Calculations on the (001) surface plane of monoclinic Ti3O5 (trititanium pentoxide) (C2/m) with r2SCAN yield a work function of 4.54 eV.